DFT results

Experiment gives NiO (Fm-3m) a shear modulus of 84 GPa (298 K, fully dense) and a Young's modulus of 220 GPa (298 K, fully dense). Calculations on rock-salt NiO with r2SCAN+U yield a shear modulus of 107.8 GPa and a Young's modulus of 277 GPa.
With r2SCAN+rVV10, we obtain for YBaSi4N7 [P63mc] a shear modulus of 118 GPa and a Young's modulus of 292 GPa.
With r2SCAN+D4, we obtain for VZrI6 [P-31m] a shear modulus of 7 GPa and a Young's modulus of 17 GPa.
Calculations on Si2BP [I212121] with DFT-r2SCAN yield a shear modulus of 102 GPa and a Young's modulus of 240 GPa.
Calculations on CrSmTeO6 [P-31c] with r2SCAN+U yield a shear modulus of 74 GPa and a Young's modulus of 192 GPa.
With r2SCAN+rVV10, we obtain for AgGa(SO4)2 [C2/m] a shear modulus of 33 GPa and a Young's modulus of 85 GPa.
With DFT-PBEsol, we obtain for Co2BaGe2 [I4/mmm] a shear modulus of 43 GPa and a Young's modulus of 108 GPa.
With DFT-r2SCAN, we obtain for MnAgF6 [P-1] a shear modulus of 18 GPa and a Young's modulus of 45 GPa.